DFT results

Within TPSS, ZrTaNb [P3m1, no. 156] (-3.6% biaxial strain in the (0001) plane) is found to have a density of states N(E) averaged over approximately E_F ± 0.2 eV of 1.289 states/eV per atom, a mean carrier speed at the Fermi energy of 3.131 10⁵ m/s, a strain energy per atom of 37.36 meV per atom and an average in-plane stress (σ_xx + σ_yy)/2 (tensile > 0) of -8.309 GPa.